Simulation summary

Q: What does transition-state theory on ωB97M-V//r²SCAN+rVV10 give for (cyclopentadienyl)tris(dimethylamido)hafnium adsorbed on a full inhibitor layer of 1,3-dimethylimidazol-2-ylidene (bound by IMe + H* → C5H9N2*; 0.8 per nm²) on amorphous HfO2 with 6.7 OH per nm² (1.19 nm² cell, gas at 10 Pa) (remark: not checked against measurements; it binds more strongly between the inhibitors; one patch of a glass that a learned potential made; with estimated vibrations)?
A: The base-10 logarithm of the equilibrium fractional coverage of the intact adsorbate at 250 °C, without reactions is -5.8.

Task: estimate the transition-state theory on optB88-vdW//r²SCAN+rVV10 result for H2 adsorbed on amorphous SiO2 with 4.1 OH per nm², carrying the product of O-H* + Ru(acac)2(CO)2 → O-Ru(acac)(CO)2* + Hacac (1.45 nm² cell, gas at 10 Pa) (remark: not checked against measurements; one patch of a glass that a learned potential made; the precursor's own reaction is doubtful; the slab has a lower form).
Answer: base-10 logarithm of the equilibrium fractional coverage of the intact adsorbate at 250 °C, without reactions -5.1

Q: What does transition-state theory on rev-vdW-DF2//r²SCAN+rVV10 give for Si2Cl6 adsorbed on a full inhibitor layer of aniline (bound by aniline → C6H6N* + ½ H2; 4.5 per nm²) on pristine (100) surface of TiN (in-plane cell area 1.78 nm², pressure of the gas 10 Pa) (remark: not checked against measurements; its electronic state is in doubt; with estimated vibrations)?
A: The base-10 logarithm of the equilibrium fractional coverage of the intact adsorbate at 400 °C, without reactions is -11.2.

Task: estimate the transition-state theory on optB88-vdW//r²SCAN+rVV10 result for tetrakis(ethylmethylamido)hafnium adsorbed on a full inhibitor layer of butanethiol (bound by BuSH → C4H9S* + ½ H2; 6.1 per nm²) on clean W(110) (in-plane cell area 1.48 nm², pressure of the gas 10 Pa) (remark: not checked against measurements; with estimated vibrations).
Answer: base-10 logarithm of the equilibrium fractional coverage of the intact adsorbate at 250 °C, without reactions -9.7